Computed values

compound  system  functional  remark  result
aqueous conversion of [HfCl4(H2O)2] (octahedral, singlet) to [HfCl4(H2O)3] (pentagonal bipyramidal, singlet)  balanced by liquid water  PBE0-D3(BJ)/SMD//B3LYP-D4 with no outer waters  not checked against measurements  standard Gibbs free energy change at 25 °C 20.6 kJ/mol
free-standing β-Ga2O3 (001) slab (C2/m phase) with 6 cation layers  indexed on a 12.2 × 3.0 × 5.8 Å cell, 2×1 cell, with 1 × (3 O replaced by 2 N) on each face per 37 Å² cell  r²SCAN on r²SCAN+rVV10 geometries  not checked against measurements  surface energy γ (mean of both faces, relative to the crystal and free NH3 and H2O at 0 K) 2.98 J/m^2; energy relative to the bulk β (C2/m) phase and free NH3 and H2O at 0 K 578.3 meV per cation; ΔE per 3 O → 2 N substitution (vs. bare film, NH3 in, H2O out, negative if favorable) 3.188 eV; unsigned vacuum potential jump ΔV_vac between opposite faces 0.00 eV